Simulation summary

LDA on r2SCAN+rVV10 geometries gives a free-standing (101) film of 6 cation layers cut from tetragonal (P42/nmc) ZrO2 (indexed on a 3.6 × 3.6 × 5.2 Å cell, bare, doped with 1 Ba for Zr and 1 O vacancy per 45 Å² cell, dopants in the second cation layer) (remark: not checked against measurements) a dopant solution energy per Ba atom, rock-salt BaO consumed and monoclinic ZrO2 released of 0.035 eV per Ba and a doping-induced change in the vacuum level difference (dopant-side surface minus opposite surface) of -0.51 eV.
one-shot HSE06 on r2SCAN+rVV10 orbitals and geometries gives a free-standing (-111) film of 6 cation layers cut from monoclinic (P21/c) Hf0.5Zr0.5O2 (Hf and Zr in alternate planes, bare, doped with 1 Ba for Hf and 1 O vacancy per 44 Å² cell, dopants in the second cation layer) (remark: not checked against measurements) a dopant solution energy per Ba atom, rock-salt BaO consumed and monoclinic HfO2 released of 1.750 eV per Ba.